According to ωB97M-V/SMD//B3LYP-D4 with no outer waters, the aqueous conversion of [WF3(OH)2(H2O)]⁻ (octahedral, triplet) to [WF3(OH)2]⁻ (trigonal bipyramidal, triplet) (balanced by liquid water) (remark: not checked against measurements; a species may have a lower form) has a ΔG° at 25 °C of 17.8 kJ/mol.
At the DFT (r2SCAN) level, an additional He atom in a-W2N (mean over cells, most stable site half filled in equilibrium with ideal He gas) (remark: not checked against measurements; a cell of the glass isn't fully settled; a learned potential made the glass) shows a base-10 logarithm of the gas pressure in bar at 25 °C of 23.3, a base-10 logarithm of the gas pressure in bar at 100 °C of 19.8 and a base-10 logarithm of the gas pressure in bar at 400 °C of 13.7.